When IrNdSi (No. 198) is calculated with r2SCAN meta-GGA (remark: metallic, and in good metals electrons carry most of the heat), the bulk over shear modulus is 6.50, the longitudinal sound speed is 4.06 km/s, the transverse sound speed is 1.45 km/s, the mean sound speed is 1.65 km/s, the Debye temperature is 177 K and the minimum lattice thermal conductivity is 0.51 W/(m K).
When MoTaTi2 (No. 71) is calculated with r2SCAN meta-GGA (remark: metallic, and in good metals electrons carry most of the heat), the bulk over shear modulus is 2.46, the longitudinal sound speed is 5.26 km/s, the transverse sound speed is 2.70 km/s, the mean sound speed is 3.03 km/s, the Debye temperature is 352 K and the minimum lattice thermal conductivity is 0.91 W/(m K).
When SnMg8 (No. 139) is calculated with r2SCAN meta-GGA (remark: metallic, and in good metals electrons carry most of the heat), the bulk over shear modulus is 1.95, the longitudinal sound speed is 5.28 km/s, the transverse sound speed is 2.91 km/s, the mean sound speed is 3.24 km/s, the Debye temperature is 342 K and the minimum lattice thermal conductivity is 0.77 W/(m K).
When BaMnRhO6 (P312) is calculated with r2SCAN meta-GGA, the bulk over shear modulus is 2.53, the longitudinal sound speed is 5.53 km/s, the transverse sound speed is 2.81 km/s, the mean sound speed is 3.15 km/s, the Debye temperature is 387 K and the minimum lattice thermal conductivity is 1.1 W/(m K).
We ran r²SCAN+rVV10 on Ba2Sr2P2O (I4/mmm) and found that its bulk over shear modulus is 1.61, its longitudinal sound speed is 4.62 km/s, its transverse sound speed is 2.69 km/s, its mean sound speed is 2.98 km/s, its Debye temperature is 292 K and its minimum lattice thermal conductivity is 0.60 W/(m K).
We ran r2SCAN meta-GGA on AlY6S4 (No. 63) (remark: metallic, and in good metals electrons carry most of the heat) and found that its bulk over shear modulus is 1.89, its longitudinal sound speed is 5.63 km/s, its transverse sound speed is 3.14 km/s, its mean sound speed is 3.49 km/s, its Debye temperature is 365 K and its minimum lattice thermal conductivity is 0.81 W/(m K).
When KAuN4O12 (No. 14) is calculated with r2SCAN meta-GGA, the bulk over shear modulus is 2.39, the longitudinal sound speed is 2.39 km/s, the transverse sound speed is 1.24 km/s, the mean sound speed is 1.39 km/s, the Debye temperature is 169 K and the minimum lattice thermal conductivity is 0.46 W/(m K).
We ran r2SCAN meta-GGA on TbNiSn (Pnma) (remark: metallic, and in good metals electrons carry most of the heat) and found that its bulk over shear modulus is 2.11, its longitudinal sound speed is 4.15 km/s, its transverse sound speed is 2.23 km/s, its mean sound speed is 2.49 km/s, its Debye temperature is 272 K and its minimum lattice thermal conductivity is 0.64 W/(m K).